First-principles data

| Compound | Case | Functional | Remark | Result |
|---|---|---|---|---|
| (101)-oriented α-cristobalite SiO2 with a single-silanol surface concentration of 4.9 × 10¹⁴ cm⁻² | Cl atom (in Cl3HOW; bonded to W; accepting an H bond from O) of the adsorbed product of the step O-WCl4* + H2O → O-WCl3(OH)* + HCl (earlier: WCl5 binds at O-H and loses Cl as HCl), adsorbed at an areal density of 0.61/nm² | r2SCAN+rVV10 | the product may have lower forms | Cl–W bond length 2.43 Å; r(H···A) as hydrogen-bond acceptor from O–H 2.12 Å; z coordinate relative to the highest non-hydrogen atom of the slab without adsorbate 1.2 Å |
| amorphous InGaZnO4 of low density (4.75 g/cm³) | O atom (bonded to 1 Ga and 2 Zn at 1.82 to 1.95 Å), defect-free, quenched sample 7 | r2SCAN with semicore states | such values missed their lab check; a learned potential made the glass | ¹⁷O quadrupole coupling constant (C_Q) 4.74 MHz |